Calculated properties

With GGA-PBEsol, we obtain for scandium indium tungsten oxide (ScInW₂O₈) (P-3m1) an electron effective mass m* of 1.18 mₑ.
With rev-vdW-DF2, we obtain for cesium rubidium gold antimonide (Cs₃Rb₂AuSb₂) (R-3m) an electron effective mass m* of 0.18 mₑ.
With PBEsol+D3(BJ), we obtain for CaTlO6Cl (P312) an electron effective mass m* of 0.43 mₑ.
With AM05, we obtain for CsK₂AsO₄ (I-42m) an electron effective mass m* of 0.44 mₑ.